DFT results

- ZnCu2SiTe2S2 [C2], hole carriers: r²SCAN with spin–orbit coupling (remark: The undoped crystal's own electrons and holes change the coefficient by 10 μV/K or more up to 10¹⁸ per cm³ at 900 K, and the second set's often at heavier doping and lower temperature too. Those values hang on the gap, and on giving electrons and holes the same relaxation time. r2SCAN usually makes a gap too narrow. HSE06 gives these bands a gap of 1.66 eV) peak τ-scaled power factor σS²/τ at 300 K 19 ×10¹⁰ W/(m K² s), peak τ-scaled power factor σS²/τ at 600 K 45 ×10¹⁰ W/(m K² s), peak τ-scaled power factor σS²/τ at 900 K 63 ×10¹⁰ W/(m K² s)
- NdCsO2 [P6_3/mmc], hole carriers: HSE06 peak τ-scaled power factor σS²/τ at 300 K 30 ×10¹⁰ W/(m K² s), peak τ-scaled power factor σS²/τ at 600 K 42 ×10¹⁰ W/(m K² s), peak τ-scaled power factor σS²/τ at 900 K 44 ×10¹⁰ W/(m K² s)
- La2O2Te [I4/mmm], hole carriers: HSE06 with spin–orbit coupling peak τ-scaled power factor σS²/τ at 300 K 36 ×10¹⁰ W/(m K² s), peak τ-scaled power factor σS²/τ at 600 K 80 ×10¹⁰ W/(m K² s), peak τ-scaled power factor σS²/τ at 900 K 110 ×10¹⁰ W/(m K² s)
- In4HgP4S [R3m], hole carriers: HSE06 with spin–orbit coupling maximum power factor per unit relaxation time (PF/τ) for Seebeck magnitudes ≥ 100 μV/K at 300 K 4.9 ×10¹⁰ W/(m K² s), maximum power factor per unit relaxation time (PF/τ) for Seebeck magnitudes ≥ 100 μV/K at 600 K 21 ×10¹⁰ W/(m K² s)
- SrN2H4 [I4_1/amd], n-type carriers: HSE06 with spin–orbit coupling peak τ-scaled power factor σS²/τ at 300 K 2.8 ×10¹⁰ W/(m K² s), peak τ-scaled power factor σS²/τ at 600 K 7.8 ×10¹⁰ W/(m K² s), peak τ-scaled power factor σS²/τ at 900 K 14 ×10¹⁰ W/(m K² s)
- Nb3Sb2Te5 [I-43m], hole carriers: r²SCAN with spin–orbit coupling (remark: The undoped crystal's own electrons and holes change the coefficient by 10 μV/K or more up to 10¹⁹ per cm³ at 900 K, and the second set's often at heavier doping and lower temperature too. Those values hang on the gap, and on giving electrons and holes the same relaxation time. r2SCAN usually makes a gap too narrow. HSE06 gives these bands a gap of 1.17 eV) peak τ-scaled power factor σS²/τ at 300 K 13 ×10¹⁰ W/(m K² s), peak τ-scaled power factor σS²/τ at 600 K 30 ×10¹⁰ W/(m K² s), peak τ-scaled power factor σS²/τ at 900 K 36 ×10¹⁰ W/(m K² s)
- ordered Sc2Se0.5S2.5 [C2/m], n-type carriers: r²SCAN with spin–orbit coupling (remark: The undoped crystal's own electrons and holes change the coefficient by 10 μV/K or more up to 10¹⁹ per cm³ at 600 K and up to 10¹⁹ at 900 K, and the second set's often at heavier doping and lower temperature too. Those values hang on the gap, and on giving electrons and holes the same relaxation time. r2SCAN usually makes a gap too narrow. HSE06 gives these bands a gap of 0.95 eV) peak τ-scaled power factor σS²/τ at 300 K 7.3 ×10¹⁰ W/(m K² s), peak τ-scaled power factor σS²/τ at 600 K 14 ×10¹⁰ W/(m K² s), peak τ-scaled power factor σS²/τ at 900 K 19 ×10¹⁰ W/(m K² s)
- podlesnoite (BaCa2C2O6F2), hole carriers: HSE06 with spin–orbit coupling peak τ-scaled power factor σS²/τ at 300 K 12 ×10¹⁰ W/(m K² s), peak τ-scaled power factor σS²/τ at 600 K 20 ×10¹⁰ W/(m K² s), peak τ-scaled power factor σS²/τ at 900 K 21 ×10¹⁰ W/(m K² s)
- zinc-blende InSb, hole carriers: HSE06 with spin–orbit coupling maximum power factor per unit relaxation time (PF/τ) for Seebeck magnitudes ≥ 100 μV/K at 600 K 12 ×10¹⁰ W/(m K² s), maximum power factor per unit relaxation time (PF/τ) for Seebeck magnitudes ≥ 100 μV/K at 900 K 26 ×10¹⁰ W/(m K² s)
- Ga4CdSb4Se [R3m], n-type carriers: r²SCAN with spin–orbit coupling (remark: The undoped crystal's own electrons and holes change the coefficient by 10 μV/K or more up to 10¹⁸ per cm³ at 600 K and up to 10¹⁸ at 900 K, and the second set's often at heavier doping and lower temperature too. Those values hang on the gap, and on giving electrons and holes the same relaxation time. r2SCAN usually makes a gap too narrow. HSE06 gives these bands a gap of 0.60 eV) peak τ-scaled power factor σS²/τ at 300 K 9.0 ×10¹⁰ W/(m K² s), peak τ-scaled power factor σS²/τ at 600 K 30 ×10¹⁰ W/(m K² s), peak τ-scaled power factor σS²/τ at 900 K 57 ×10¹⁰ W/(m K² s)
- Al2Ru [I4/mmm], hole carriers: r²SCAN with spin–orbit coupling (remark: The undoped crystal's own electrons and holes change the coefficient by 10 μV/K or more up to 10¹⁹ per cm³ at 300 K, up to 10²⁰ at 600 K and up to 10²⁰ at 900 K, and the second set's often at heavier doping and lower temperature too. Those values hang on the overlap, and on giving electrons and holes the same relaxation time. HSE06 gives these bands a gap of 0.45 eV) maximum power factor per unit relaxation time (PF/τ) for Seebeck magnitudes ≥ 100 μV/K at 600 K 37 ×10¹⁰ W/(m K² s)
- AgLaBaTe2S [Cmcm], n-type carriers: HSE06 with spin–orbit coupling peak τ-scaled power factor σS²/τ at 300 K 3.2 ×10¹⁰ W/(m K² s), peak τ-scaled power factor σS²/τ at 600 K 9.0 ×10¹⁰ W/(m K² s), peak τ-scaled power factor σS²/τ at 900 K 17 ×10¹⁰ W/(m K² s)
- ordered BaTe0.2S0.8 [C2/m], hole carriers: r²SCAN with spin–orbit coupling peak τ-scaled power factor σS²/τ at 300 K 6.4 ×10¹⁰ W/(m K² s), peak τ-scaled power factor σS²/τ at 600 K 12 ×10¹⁰ W/(m K² s), peak τ-scaled power factor σS²/τ at 900 K 16 ×10¹⁰ W/(m K² s)
- SnCa6O8 [Fm-3m], n-type carriers: HSE06 with spin–orbit coupling peak τ-scaled power factor σS²/τ at 300 K 2.7 ×10¹⁰ W/(m K² s), peak τ-scaled power factor σS²/τ at 600 K 7.4 ×10¹⁰ W/(m K² s), peak τ-scaled power factor σS²/τ at 900 K 13 ×10¹⁰ W/(m K² s)
- CaP2N4 [Cc], n-type carriers: HSE06 with spin–orbit coupling peak τ-scaled power factor σS²/τ at 300 K 16 ×10¹⁰ W/(m K² s), peak τ-scaled power factor σS²/τ at 600 K 38 ×10¹⁰ W/(m K² s), peak τ-scaled power factor σS²/τ at 900 K 54 ×10¹⁰ W/(m K² s)
- ZnBaOSe [Cmcm], n-type carriers: r²SCAN with spin–orbit coupling peak τ-scaled power factor σS²/τ at 300 K 5.2 ×10¹⁰ W/(m K² s), peak τ-scaled power factor σS²/τ at 600 K 15 ×10¹⁰ W/(m K² s), peak τ-scaled power factor σS²/τ at 900 K 26 ×10¹⁰ W/(m K² s)